First-principles data

β-bismuth ferrite(100) [Pnma], film thickness 11.1 Å
functional: r2SCAN
remark: not the ground state
net moment: 1.0 μB per atom

Ir2Co5 [C2/m], (001) surface, 11.2 Å film
functional: mTASK
net moment: 1.8 μB per atom

Mn2Al3Cd9 [C2]
functional: r2SCAN
net moment: 0.5 μB per atom

Al₃AgCo₂(110) [P4/mmm], film thickness 4.0 Å
functional: HSE06
net moment: 0.5 μB per atom

CrFePd6 [P4/mmm]
functional: r2SCAN
net moment: 1.0 μB per atom

Ti4VIr3 [I4/mmm], (100) surface, 4.3 Å film
functional: r2SCAN
net moment: 0.3 μB per atom

TiVAl2 [P4/mmm], (110) surface, 3.8 Å film
functional: PBEsol
net moment: 0.2 μB per atom

CoW(10-10) [R-3m], film thickness 6.2 Å
functional: PBEsol
remark: doubtful: the cells may be in different spin or electronic states, so their differences needn't come from the stated change
net moment: 0.1 μB per atom

CuNi₂Ru(11-20) [P-6m2], film thickness 3.8 Å
functional: r2SCAN
net moment: 0.6 μB per atom

NaCl-type thulium arsenide
functional: LDA
net moment: 0.8 μB per atom

cobalt monosilicide [R-3m]
functional: MS2
net moment: 0.5 μB per atom

PdCoFeMn(110) [P4mm], film thickness 7.7 Å
functional: GAM
net moment: 2.2 μB per atom